DFT results

compound; symmetry; case; functional; remark; overall ΔE per removed atom [eV]
amorphous Al2O3 with 7.2 F/nm²; -; reaction Al* + 3 F* + Sn(acac)2(g) → Al vacancy + AlF2(acac)(g) + SnF(acac)(g) at a top Al atom (originally bonded to 2 O and 2 F), 1.11 nm² supercell; r2SCAN+rVV10; "this method missed its lab check on which materials etch; one patch of a glass that a learned potential made; the surface is metastable, as it has a lower form"; 1.90
fluorinated β-phase Ga2O3(010) with 11.6 F per square nanometre; -; reaction Ga* + 3 F* + 2 SiBr4(g) → Ga vacancy + GaFBr2(g) + 2 SiFBr3(g) at a top Ga atom (originally bonded to 3 F and 2 O), 1.37 nm² supercell; ωB97M-V//r2SCAN+rVV10; "r2SCAN+rVV10 missed its lab check on which materials etch; the surface is metastable, as it has a lower form"; 2.74
bulk Ag; Fm-3m; etch reaction Ag(s) + HI(g) + PMe3(g) → AgI(PMe3)(g) + 0.5 H2(g); r2SCAN+rVV10; -; -0.45
amorphous form of GaF3; -; reaction Ga* + 3 F* + 2 SiCl4(g) → Ga vacancy + GaFCl2(g) + 2 SiFCl3(g) at a top Ga atom (originally bonded to 5 F), 1.39 nm² supercell; HSE06-D3(BJ)//r2SCAN+rVV10; "r2SCAN+rVV10 missed its lab check on which materials etch; one site of one small amorphous model"; 0.99
(100) facet of HfF4; -; reaction Hf* + 4 F* + 4 SiCl4(g) → Hf vacancy + HfCl4(g) + 4 SiFCl3(g) at a top Hf atom (originally bonded to 6 F), 1.52 nm² supercell; ωB97M-V//r2SCAN+rVV10; r2SCAN+rVV10 missed its lab check on which materials etch; 2.35
ZnCl2(s); Pna21; etch reaction ZnCl2(s) + CO(g) → ZnCl2(CO)(g); r2SCAN+rVV10; -; 1.39
fluorinated (10-10)-oriented wurtzite ZnO, fluorine areal density 11.9×10¹⁴ cm⁻²; -; reaction Zn* + 2 F* + 2 CH3SH(g) → Zn vacancy + Zn(SCH3)2(g) + 2 HF(g) at a top Zn atom (originally bonded to 4 F and 1 O), 1.34 nm² supercell; r2SCAN+rVV10; "this method missed its lab check on which materials etch; the surface is metastable, as it has a lower form"; 2.35
(111) facet of SrF2; -; reaction Sr* + 2 F* + Hacnac(g) → Sr vacancy + SrF(acnac)(g) + HF(g) (acnac = 4-iminopent-2-en-2-olate) at a top Sr atom (originally bonded to 7 F), 1.29 nm² supercell; HSE06-D3(BJ)//r2SCAN+rVV10; r2SCAN+rVV10 missed its lab check on which materials etch; 6.55
surface site with coordination number 5 on α-AlF3(01-12); -; reaction Al* + 3 F* + 2 pyridine(g) → Al vacancy + AlF3(py)2(g) (py = pyridine) at a top Al atom (originally bonded to 5 F), 1.92 nm² supercell; ωB97M-V//r2SCAN+rVV10; not checked against measurements; 2.69
amorphous form of HfF4; -; reaction Hf* + 4 F* + C2H6(g) → Hf vacancy + HfF3(C2H5)(g) + HF(g) at a top Hf atom (originally bonded to 6 F), 1.39 nm² supercell; ωB97M-V//r2SCAN+rVV10; "r2SCAN+rVV10 missed its lab check on which materials etch; one site of one small amorphous model"; 5.35
amorphous form of ZrF4; -; reaction Zr* + 4 F* + CH4(g) → Zr vacancy + ZrF3(CH3)(g) + HF(g) at a top Zr atom (originally bonded to 6 F), 1.39 nm² supercell; rev-vdW-DF2//r2SCAN+rVV10; "r2SCAN+rVV10 missed its lab check on which materials etch; one site of one small amorphous model"; 4.72
bulk PdCl2; Pnnm; etch reaction PdCl2(s) + CO(g) → PdCl2(CO)(g); HSE06-D3(BJ)//r2SCAN+rVV10; only r2SCAN+rVV10 has a lab check's verdict; 1.35
amorphous form of HfOF2; -; reaction Hf* + 4 F* + 2 Hhfac(g) → Hf vacancy + HfF2(hfac)2(g) + 2 HF(g) at a top Hf atom (originally bonded to 6 F), 1.39 nm² supercell; rev-vdW-DF2//r2SCAN+rVV10; "r2SCAN+rVV10 missed its lab check on which materials etch; one site of one small amorphous model"; 1.96
LaF3(s); P-3c1; etch reaction LaF3(s) + 2 CH3COOH(g) → LaF(CH3COO)2(g) + 2 HF(g); ωB97M-V//r2SCAN+rVV10; only r2SCAN+rVV10 has a lab check's verdict; 4.34
(10-10) facet of LaCl3; -; reaction La* + 3 Cl* + TMEDA(g) → La vacancy + LaCl3(TMEDA)(g) (TMEDA = tetramethylethylenediamine) at a top La atom (originally bonded to 8 Cl), 1.96 nm² supercell; r2SCAN+rVV10; not checked against measurements; 2.71
(110) facet of MgF2; -; reaction Mg* + 2 F* + NH3(g) → Mg vacancy + MgF2(NH3)(g) at a top Mg atom (originally bonded to 5 F), 1.58 nm² supercell; ωB97M-V//r2SCAN+rVV10; not checked against measurements; 4.73
(001) facet of SnF4; -; reaction Sn* + 4 F* + NH3(g) → Sn vacancy + SnF4(NH3)(g) at a top Sn atom (originally bonded to 6 F), 1.65 nm² supercell; RPBE//r2SCAN+rVV10; not checked against measurements; 0.54
(010) facet of YF3; -; reaction Y* + 3 F* + 2 HNMe2(g) → Y vacancy + YF(NMe2)2(g) + 2 HF(g) at a top Y atom (originally bonded to 8 F), 1.66 nm² supercell; HSE06-D3(BJ)//r2SCAN+rVV10; r2SCAN+rVV10 missed its lab check on which materials etch; 8.69
(100) facet of LiF; -; reaction Li* + F* + Hacac(g) → Li vacancy + Li(acac)(g) + HF(g) at a top Li atom (originally bonded to 5 F), 1.18 nm² supercell; HSE06-D3(BJ)//r2SCAN+rVV10; r2SCAN+rVV10 missed its lab check on which materials etch; 3.46
amorphous HfO2 with 6.7 F/nm²; -; reaction Hf* + 4 F* + 2 Si(CH3)3(OCH3)(g) → Hf vacancy + HfF2(OCH3)2(g) + 2 SiF(CH3)3(g) at a top Hf atom (originally bonded to 5 F and 1 O), 1.19 nm² supercell; rev-vdW-DF2//r2SCAN+rVV10; "r2SCAN+rVV10 missed its lab check on which materials etch; one patch of a glass that a learned potential made; the surface is metastable, as it has a lower form"; 3.15
bulk Ru; P63/mmc; etch reaction Ru(s) + 3 Hhfac(g) → Ru(hfac)3(g) + 1.5 H2(g); r2SCAN+rVV10; -; 0.41
bulk Cu; Fm-3m; etch reaction Cu(s) + HCl(g) + NH3(g) → CuCl(NH3)(g) + 0.5 H2(g); RPBE//r2SCAN+rVV10; only r2SCAN+rVV10 has a lab check's verdict; -0.06
ScF3(100) at its fivefold site; -; reaction Sc* + 3 F* + 3 HCOOH(g) → Sc vacancy + Sc(HCOO)3(g) + 3 HF(g) at a top Sc atom (originally bonded to 5 F), 1.62 nm² cell; rev-vdW-DF2//r2SCAN+rVV10; "r2SCAN+rVV10 missed its lab check on which materials etch; the vacancy's form may be peculiar to r2SCAN+rVV10"; 4.90
(100) facet of AgCl; -; reaction Ag* + Cl* + CF3COOH(g) → Ag vacancy + Ag(CF3COO)(g) + HCl(g) at a top Ag atom (originally bonded to 4 Cl), 1.81 nm² supercell; HSE06-D3(BJ)//r2SCAN+rVV10; "r2SCAN+rVV10 missed its lab check on which materials etch; the whole slab distorted, so it may not be the real surface"; 3.42
bixbyite-structure In2O3(111) fluorinated to 3.4 F per nm²; -; reaction In* + 3 F* + 3 Hacac(g) → In vacancy + In(acac)3(g) + 3 HF(g) at a top In atom (originally bonded to 3 O and 3 F), 1.78 nm² supercell; rev-vdW-DF2//r2SCAN+rVV10; r2SCAN+rVV10 missed its lab check on which materials etch; 4.27
MgO(s); Fm-3m; etch reaction MgO(s) + 2 HCl(g) + 2 PMe3(g) → MgCl2(PMe3)2(g) + H2O(g); ωB97M-V//r2SCAN+rVV10; only r2SCAN+rVV10 has a lab check's verdict; -0.55
fluorinated bixbyite Y2O3(111), with 3.1 F per nm²; -; reaction Y* + 3 F* + 2 SiCl4(g) → Y vacancy + YFCl2(g) + 2 SiFCl3(g) at a top Y atom (originally bonded to 3 O and 3 F), 1.94 nm² cell; RPBE//r2SCAN+rVV10; r2SCAN+rVV10 missed its lab check on which materials etch; 5.31
CuI(s); F-43m; etch reaction CuI(s) + HNMe2(g) → Cu(NMe2)(g) + HI(g); RPBE//r2SCAN+rVV10; only r2SCAN+rVV10 has a lab check's verdict; 3.23
(10-14) facet of NiCl2; -; reaction Ni* + 2 Cl* + CF3COOH(g) → Ni vacancy + NiCl(CF3COO)(g) + HCl(g) at a top Ni atom (originally bonded to 5 Cl), 1.44 nm² supercell; r2SCAN+rVV10; this method missed its lab check on which materials etch; 3.68
(110) facet of ZnF2; -; reaction Zn* + 2 F* + 2 Hacac(g) → Zn vacancy + Zn(acac)2(g) + 2 HF(g) at a top Zn atom (originally bonded to 5 F), 1.65 nm² supercell; ωB97M-V//r2SCAN+rVV10; r2SCAN+rVV10 missed its lab check on which materials etch; 2.69
MgCl2(s); R-3m; etch reaction MgCl2(s) + HNMe2(g) → MgCl(NMe2)(g) + HCl(g); ωB97M-V//r2SCAN+rVV10; only r2SCAN+rVV10 has a lab check's verdict; 4.32
β-PbF2 (111) facet; -; reaction Pb* + 2 F* + Si(CH3)3(OCH3)(g) → Pb vacancy + PbF(OCH3)(g) + SiF(CH3)3(g) at a top Pb atom (originally bonded to 7 F), 1.35 nm² supercell; ωB97M-V//r2SCAN+rVV10; "r2SCAN+rVV10 missed its lab check on which materials etch; the vacancy's form may be peculiar to r2SCAN+rVV10"; 2.84